compound & symmetry & case & theory & result \\
\hline
monoclinic ordered Hf$_{0.5}$Ti$_{0.5}$Si & P2$_1$/c & SL with (m, n) = (2, 2) & r2SCAN & electronic DOS in a window of about ±0.4 eV centered on the Fermi energy 0.323 states/eV per atom \\
Co3Ir & P63/mmc & - & r2SCAN & electronic DOS in a window of about ±0.4 eV centered on the Fermi energy 0.869 states/eV per atom; spin polarization near E$_F$ -49.27 %; highest spin moment of any atom 1.957 Bohr magnetons \\
trigonal Al$_2$In$_2$PNSb$_2$ & P3m1 & SL with (m, n) = (1, 1) & PBEsol & electronic DOS in a window of about ±0.4 eV centered on the Fermi energy 0.161 states/eV per atom \\
tetragonal AlMgAg$_4$Sc$_2$ & P4/mmm & SL with (m, n) = (1, 1) & PBEsol & electronic DOS in a window of about ±0.4 eV centered on the Fermi energy 0.511 states/eV per atom \\